Crystal; Space group; System; Functional; Remark; Result; experimental value
4H-Ag; P63/mmc; (0001) surface, 11.9 Å film; PW91; doubtful: it includes the strain energy of another functional's geometry; surface energy per unit area 0.7 J m⁻²; Ag (Fm-3m): mean surface energy 1.14 J/m² (crystal-vapour)
Pt1 S2 Se2 Zr1; P3m1; Y dopant on a Zr site, substitution level 1/4; rev-vdW-DF2; -; ΔE_sub -0.1 eV; -